Simulation summary

Nb6Pd7 in R-3m by MS1 -> density of electronic states g(E) within roughly 0.4 eV on either side of the Fermi level 1.017 states/eV per atom
SrCa3Cu4 in P3m1 by MS-PBEl -> formation energy -0.09 eV/atom
SrCaSiO4 in Cmcm by r2SCAN meta-GGA (remark: doubtful) -> harmonic mean of the directional hole effective masses 1.100 m_e
LaFeSi3 in I4mm, -3% [110] uniaxial strain by MACE-MPA-0 (machine-learned potential) -> energy difference ΔE with respect to the unstrained lattice 7.634 meV per atom, σ (uniaxial, tension positive) -4.937 GPa
AgH2OCl in Pmma, -1% isotropic strain within the (001) plane by DFT (PBEsol) -> V/N 13.2 Å³ per atom
SrNbSe3 in Pm-3m by r2SCAN meta-GGA -> density of electronic states g(E) within roughly 0.2 eV on either side of the Fermi level 0.336 states/eV per atom
Ag8CuSn3 in P3m1 by r2SCAN meta-GGA -> formation energy 0.17 eV/atom
Sc2In3Ga2N7 in I4mm, at 2 GPa by r2SCAN meta-GGA -> lattice parameter along the a axis 3.191 angstrom, c 31.39 angstrom, density ρ 6.983 g/cm^3, average nearest-neighbor distance 2.183 angstrom, shortest bond length from Sc to its first coordination sphere 2.111 angstrom, distance from Sc to its farthest first-shell neighbor 2.335 angstrom
wurtzite LiBr in P6_3mc, at 3 GPa by DFT (PBEsol) -> volume strain ε_V -10.66 %
Nb3TiSi2Sn2 in P3m1 by DFT (PBEsol) -> density of electronic states g(E) within roughly 0.4 eV on either side of the Fermi level 0.515 states/eV per atom
AgTlMnTe2 in F222, at 0.5 GPa by r2SCAN meta-GGA -> magnetization M 0.00 μB per atom
Co3Ga2Sn2 in R-3m by PET-OMat-S (machine-learned potential) (remark: without LO-TO splitting) -> maximum zone-center phonon frequency (no LO-TO splitting) 237 cm-1